LiSiSm [P4/nmm, no. 129] | r2SCAN+rVV10 | formation energy from the elements -0.62 eV atom⁻¹
AgIn17S36Sb6 [Pm, no. 6] | HSEsol | formation energy from the elements -0.52 eV atom⁻¹
Ge2O10TiV2 [P4_2/mnm, no. 136] | r2SCAN+U | formation energy from the elements -2.40 eV atom⁻¹
Sb8Se8Ta41 [P4/mmm, no. 123] | r2SCAN | formation energy from the elements -0.24 eV atom⁻¹
RbZnHTe [P21/m] | r2SCAN | formation energy from the elements -0.62 eV atom⁻¹
Cd2STe [P-4m2, no. 115] | HSE06 | formation energy from the elements -0.64 eV atom⁻¹
Mo2SnTa [P4/nmm, no. 129], spin polarisation off | r2SCAN | formation energy from the elements 0.10 eV atom⁻¹
RbTi5O8 [Pm] | r2SCAN | formation energy from the elements -3.00 eV atom⁻¹
S7SeZn8 [P3m1, no. 156] | r2SCAN+rVV10 | formation energy from the elements -0.95 eV atom⁻¹
CoO6WY [Pna2_1, no. 33] | r2SCAN | formation energy from the elements -2.52 eV atom⁻¹
Pd2STe3 [P2_1, no. 4] | r2SCAN+rVV10 | formation energy from the elements -0.28 eV atom⁻¹
Ca8Sn2Te9 [P-3m1, no. 164] | r2SCAN | formation energy from the elements -1.61 eV atom⁻¹
Li3TaTe4 [I-43m, no. 217] | r2SCAN | formation energy from the elements -0.77 eV atom⁻¹
gallium oxide (Ga2O3) [C2/c, no. 15] | HSE06 | formation energy from the elements -1.92 eV atom⁻¹ [measured: Ga2O3 (β, monoclinic, C2/m): formation enthalpy -1089.1 kJ/mol]
Hf3HgB4Bi [P3m1] | PBEsol | formation energy from the elements -0.71 eV atom⁻¹
Hf5MgN6 [C2/m, no. 12] | r2SCAN | formation energy from the elements -1.83 eV atom⁻¹
CaYZnSbTe2 [R-3m] | r2SCAN | formation energy from the elements -1.23 eV atom⁻¹
ZrNbFe3Rh [R3m] | r2SCAN | formation energy from the elements -0.22 eV atom⁻¹
Ga2S2Sb [P3, no. 143] | r2SCAN+D4 | formation energy from the elements -0.60 eV atom⁻¹
HfMgTi2 [P-3m1, no. 164] | r2SCAN | formation energy from the elements 0.07 eV atom⁻¹
niobium ditelluride (NbTe2) [Cmc2_1, no. 36] | optB86b-vdW | formation energy from the elements -0.46 eV atom⁻¹
LiIn9SnSe4S12 [Pmm2] | r2SCAN+rVV10 | formation energy from the elements -0.74 eV atom⁻¹
Ba3Ni2Si6Th3Zn4 [C2/m, no. 12] | r2SCAN | formation energy from the elements -0.59 eV atom⁻¹
Mg4Cd4Zn7GeSe16 [P-4] | HSEsol | formation energy from the elements -0.88 eV atom⁻¹